Computed values

Task: estimate the r2SCAN, of the electrons alone, at long wavelengths result for NaO<sub>3</sub>RbSi (No. 33).
Answer: refractive index n 1.596 and birefringence 0.013

Task: estimate the r2SCAN, of the electrons alone, at long wavelengths result for monazite-type AsLaO<sub>4</sub>.
Answer: refractive index n 1.893 and birefringence 0.056

Q: What does r2SCAN, of the electrons alone, at long wavelengths give for α-B2O3 (P3121)?
A: The refractive index n is 1.641 and the birefringence is 0.017.
When it is measured, the refractive index is 1.648 (hexagonal, at 589 nm) and the size of the birefringence is 0.033 (hexagonal).

Task: estimate the r2SCAN, of the electrons alone result for irarsite (AsIrS) (No. 198).
Answer: refractive index n 3.726 and birefringence 0.000

Task: estimate the r2SCAN, of the electrons alone, at long wavelengths result for CsH<sub>3</sub>Li<sub>2</sub>O<sub>3</sub> (No. 11).
Answer: refractive index n 1.598 and birefringence 0.009

Q: What does r2SCAN, of the electrons alone, at long wavelengths give for Mg<sub>6</sub>HfO<sub>8</sub> (magnesium hafnium oxide) (No. 225)?
A: The refractive index n is 1.780 and the birefringence is 0.000.

Q: What does r2SCAN, of the electrons alone, at long wavelengths give for Nd<sub>2</sub>O<sub>5</sub>Se<sub>2</sub>Ti<sub>2</sub> (No. 65)?
A: The refractive index n is 2.406 and the birefringence is 0.260.

Task: estimate the r2SCAN, of the electrons alone, at long wavelengths result for Ca<sub>3</sub>O<sub>12</sub>Sc<sub>2</sub>Si<sub>3</sub> (No. 230).
Answer: refractive index n 1.824 and birefringence 0.000